DFT results

Cr2Fe2C (P4/mmm), -1% uniaxial strain along [001] by MACE-MPA-0 (machine-learned potential) => V/N 10.6 Å³ per atom
MnCo (P-6m2) by MACE-MPA-0 (machine-learned potential) => lowest zone-center optical phonon frequency (negative if imaginary) 151.0 cm⁻¹
tetragonal germanium dioxide, -1% uniaxial strain along [100] by DFT (LDA) => energy relative to the unstrained structure 0.448 meV per atom, uniaxial tensile stress (negative in compression) -1.672 GPa
CSi5 (I-4m2), +0.75% shear strain between [100] and [001] by DFT (PBEsol) => DOS near E_F (about ±0.2 eV) 0.065 states/eV per atom, energy relative to the unstrained structure 0.246 meV per atom, shearing stress 0.644 GPa
ordered Ge0.5Si0.5O2 (Imm2), at 7.5 GPa by DFT (PBE) (remark: doubtful) => hole eff. mass (directional harmonic avg.) 1.967 m_e
Zr5C2N3 (R-3m), +1.2% biaxial strain in the (0001) plane by DFT (PBEsol) => lattice strain perpendicular to the (0001) planes -0.761 %
ordered Ga0.5Al0.5Bi (Pmc21) by DFT (r2SCAN) => calculated energy band gap 0.00 eV
In2GaSbAs2 (P3m1) by SevenNet-0 (machine-learned potential) => V/N 29.8 Å³ per atom
YScAlN3 (P3m1) by DFT (LDA) => arithmetic mean of the Voigt and Reuss shear moduli 130.7 GPa, Hill-averaged Young's modulus 326.1 GPa, elastic stiffness coefficient c11 390.9 GPa, elastic stiffness coefficient c12 138.6 GPa, elastic stiffness coefficient c13 107.6 GPa
ordered GaAs0.2Sb0.8 (R3m) by PET-MAD-S 1.6 (machine-learned potential) => E_f -0.26 eV atom⁻¹
TiW2NbCo8 (R3m) by MACE-MPA-0 (machine-learned potential) => elastic stiffness coefficient c44 86.66 GPa
ThAu2Al2 (P4/nmm) by DFT (r2SCAN) => V/N 20.1 Å³ per atom